Crystal  Symmetry  System  Functional  Heat of formation [eV per atom]
KNaNb2O6  P4/mmm  1 + 1 superlattice  r²SCAN  -2.79
orthorhombic GaNiPdPt  Pmmm  -  r²SCAN  -0.42